Calculated properties

compound; case; method; remark; core-level C 1s binding energy (from the vacuum level of the adsorbate-free surface, calibrated to one measured line) [eV]
amorphous SiO2 with 4.1 Si-CH3 per nm²; "C atom (in a molecule with no bond to the surface; bonded to H, C and N; 0.6 Å below the adsorbate-free surface's top heavy atom) of intact adsorbed imidazole, coverage 0.69 per nm²"; PBEsol ΔSCF on r2SCAN+rVV10 geometries; "its lab check passed, but had no case like this; one small patch, and a learned potential made the glass"; 289.58